DFT-HSE06 predicts that half-Heusler TiCoAs(110) (space group F-43m, #216) (top layer TiCoAs, then TiCoAs, from the bulk band edges) has a conduction band minimum below the vacuum level of 2.82 eV.
r²SCAN+rVV10 gives As1 O4 Sb1(001) (space group P2_1/m, #11) (top layer Sb, then 2 O, from the bulk band edges) a conduction band minimum below the vacuum level of 2.65 eV.
DFT-HSE06 gives the (100) surface of HfS2 (hafnium(IV) sulfide) (space group Fd-3m, #227) (top layer HfS2, then HfS2, from the bulk band edges) a conduction band minimum below the vacuum level of 5.14 eV.
r²SCAN+rVV10 predicts that the (001) surface of CsAgO (cesium silver oxide) (space group I4/mmm, #139) (top layer CsAgO, then CsAgO, from the bulk band edges) has a conduction band minimum below the vacuum level of 2.00 eV.
DFT-r2SCAN gives the (010) surface of SrCaSiO4 (space group P21/m) (ending in O over SrCaSiO2, from the bulk band edges) a conduction band minimum below the vacuum level of 1.70 eV.
DFT-HSE06 predicts that monoclinic caesium hydrogen sulphate(010) (top layer H, then half a plane of O, O and CsS, from the bulk band edges) has a conduction band minimum below the vacuum level of -0.01 eV.
DFT-HSE06 gives the (001) surface of La2MgO4 (lanthanum magnesium oxide) (space group I4/mmm, #139) (top layer O, then La, from the bulk band edges) a conduction band minimum below the vacuum level of 1.63 eV.
DFT-HSE06 predicts that the (110) surface of HfMoO4 (hafnium molybdenum oxide) (space group C2/m, #12) (top layer O, then Mo, from the bulk band edges) has a conduction band minimum below the vacuum level of 4.45 eV.
r²SCAN+rVV10 predicts that Ag1 Ga1 Se1 Te1(110) (space group Cc, #9) (top layer Se, then Ga, from the bulk band edges) has a conduction band minimum below the vacuum level of 4.77 eV.
DFT-r2SCAN gives the (100) surface of Sr2IrO5 (space group Pnma) (ending in SrO2 (out of SrIrO2) over O, Ir (out of SrIrO2) and O, from the bulk band edges) a conduction band minimum below the vacuum level of 4.28 eV.
DFT-r2SCAN gives beta-moly disilicide(10-10) (top layer half a plane of Mo, then 2 Si, from the bulk band edges) a conduction band minimum below the vacuum level of 3.60 eV.
DFT-HSE06 predicts that C13H11CdCl2NO5(001) (space group P2_1, #4) (top layer Cl, then Cl and Cd, from the bulk band edges) has a conduction band minimum below the vacuum level of 4.27 eV.